Simulation summary

| Crystal | Case | Method | Result |
|---|---|---|---|
| the gas-phase silylation CoCp(CO)2 + SiH4 → Co(SiH3)(CO)2 + CpH | - | ωB97X-D3(BJ) | r(Co–C) of the reacting bond in the first reactant 2.06 Å; Co-C Mayer BO (reacting bond, reactant 1) 2.08; Co Hirshfeld charge (first reactant) 0.00 e; H–Si bond length (reacting bond, second reactant) 1.48 Å; MBO(H–Si) for the reacting bond in the second reactant 0.96 |
| TS of the ligand exchange Co(CH2CHCH2)(CO)3(g) + AlH3(g) → CoH(CO)3(g) + AlH2(CH2CHCH2)(g) | along the singlet reaction coordinate | ωB97X-D3(BJ) | breaking cobalt–carbon bond distance 2.06 Å; Mayer bond order (MBO) of the Co–C bond being broken 0.97; breaking aluminum–hydrogen bond distance 1.63 Å; Mayer bond order (MBO) of the Al–H bond being broken 0.80; Co-H distance (forming bond) 2.34 Å; Co–H Mayer bond order (forming bond) 0.10 |